- WMoO4 (Cmmm), temperature: 100: Boltzmann equation in r2SCAN+U (remark: without scattering by spins) Tr(κ<sub>ph</sub>)/3 at 100 K from the phonon Boltzmann equation at the r2SCAN+U level 200.41 W/(m K), κ<sub>lat</sub> along the lowest-conductivity axis (T = 100 K, BTE, r²SCAN+U) 119.27 W/(m K), κ<sub>L</sub>,max/κ<sub>L</sub>,min at 100 K from the r²SCAN+U phonon BTE 2.88